DFT results

| crystal | symmetry | functional | remark | formation energy from the elements [eV/atom] |
|---|---|---|---|---|
| Al3ZnNb2 | P63/mmc, hexagonal | HSE | doubtful: it includes the strain energy of another functional's geometry | -0.39 |